## Si-I, substitutional sulfur adjacent to the chlorine interstitial (S_Si–Cl_i), charge 0, spin 1/2, about Cs symmetry, nucleus: Si with 4 Si at 2.34 to 2.36 Å, 3.44 Å from the atom with the most spin, mean of 2 alike
r²SCAN on HSE06 geometries results
remark: the isotropic part lacks core polarization
Si-29 contact hyperfine constant: -23.1 MHz
anisotropic ²⁹Si hyperfine constant b (A∥ = a + 2b): 1.26 MHz